Simulation summary

| compound | method | remark | result |
|---|---|---|---|
| the reaction CH3CH* → CH3C* + H* on Ru(0001) | harmonic transition-state theory on r2SCAN+rVV10//rev-vdW-DF2 | the same calculation in rev-vdW-DF2 missed its lab check on barriers | log10 of the forward rate constant in s⁻¹ (200 °C) 13.0; log10 of the forward rate constant in s⁻¹ (300 °C) 13.1; log10 of the forward rate constant in s⁻¹ (400 °C) 13.1; log10 of the backward rate constant in s⁻¹ (300 °C, per site at unit coverages) 5.3 |
| formation of HF* and Al* from AlF* and H* on Mo(110) | harmonic transition-state theory on rev-vdW-DF2 | this method missed its lab check on barriers | log10 of the forward rate constant in s⁻¹ (200 °C, per site at unit coverages) -12.5; log10 of the forward rate constant in s⁻¹ (300 °C, per site at unit coverages) -7.9; log10 of the forward rate constant in s⁻¹ (400 °C, per site at unit coverages) -4.6; log10 of the backward rate constant in s⁻¹ (300 °C, per site at unit coverages) 12.3 |